| Crystal | Space group | Functional | Calculated band gap Eg [eV] |
|---|---|---|---|
| BaSrNBr | R-3m, #166 | r²SCAN+rVV10 | 1.69 |